| Formula | Space group | Case | Theory | Result |
|---|---|---|---|---|
| ScAu<sub>2</sub>Zn | Fm-3m | - | PBEsol | D(E) averaged from about 0.2 eV below to about 0.2 eV above E<sub>F</sub> 0.481 states/eV per atom; average Fermi velocity 7.368 10⁵ m/s |
| Mg<sub>4</sub>Sc<sub>5</sub>Ni | P4/mmm | (101)-oriented surface, 12.6-Å-thick slab | HSE06 | D(E) averaged from about 0.2 eV below to about 0.2 eV above E<sub>F</sub> 0.559 states/eV per atom; spin polarization near E<sub>F</sub> 6.00 %; maximum site-projected spin moment 0.812 μ_B |